Q: What does PBE give for VWO4 (Cmmm)?
A: The lattice constant a is 6.644 Å, the lattice constant b is 6.853 Å, the lattice constant c is 2.862 Å, the density is 7.614 g/cm³, the mean distance to the nearest neighbour is 1.966 Å and the shortest distance between two atoms is 1.942 Å.